Calculated properties

α-Ca(BH4)2 in Fddd by r2SCAN meta-GGA => splitting of the top two valence bands 0.00 eV
Li3Sc3TiSe8 in R-3m by r2SCAN meta-GGA => splitting of the top two valence bands 0.00 eV
C14H18F6N2O2 in P-1 by r²SCAN+rVV10 => splitting of the top two valence bands 0.14 eV
Ba5SeS4 in Immm by r²SCAN+rVV10 => splitting of the top two valence bands 0.00 eV
WMo3Te6Se2 in P-6m2 by r²SCAN+rVV10 => splitting of the top two valence bands 0.07 eV
CsCu2BrCl2 in P21/m by r²SCAN+rVV10 => splitting of the top two valence bands 0.00 eV
TlPbBiS3 in P21/m by r²SCAN+rVV10 => splitting of the top two valence bands 0.08 eV
KTaB2O6 in Pmn21 by r2SCAN meta-GGA => splitting of the top two valence bands 0.00 eV
Zn4SeS3 in R3m by r2SCAN meta-GGA => splitting of the top two valence bands 0.00 eV
CsRb3Cr2O8 in P-3m1 by r2SCAN meta-GGA => splitting of the top two valence bands 0.00 eV
Tl3TaSe4 in I-43m by r²SCAN+rVV10 => splitting of the top two valence bands 0.21 eV
Rb3KSb2O5 in Cm by r2SCAN meta-GGA => splitting of the top two valence bands 0.28 eV
Cs3Ag3Sb2 in R-3m by r²SCAN+rVV10 => splitting of the top two valence bands 0.13 eV
KAlGe2O6 in C2/c by r2SCAN meta-GGA => splitting of the top two valence bands 0.00 eV
Ho(SO4)F in Pnma by r2SCAN meta-GGA => splitting of the top two valence bands 0.04 eV
CsIrPbH6 in P3m1 by r2SCAN meta-GGA => splitting of the top two valence bands 0.72 eV